Computed values

We ran PBEsol ΔSCF on r2SCAN+rVV10 geometries on a surface Zn atom (bonded to 2 O and 2 F, and to O of the adsorbate; 2.6 Å below the adsorbate-free surface's top heavy atom) beside reacted acetylacetone (enol) (split into C5H7O2 (on Zn) and H (on O)) on fluorinated wurtzite ZnO(10-10) with 11.9 F per nm² (coverage 0.75 × 10¹⁴ cm⁻²) (remark: its lab check passed, but had no case like this; the surface is metastable, as it has a lower form; other products may be lower) and found that its Zn 2p3/2 BE shift from the substrate signal is 0.57 eV.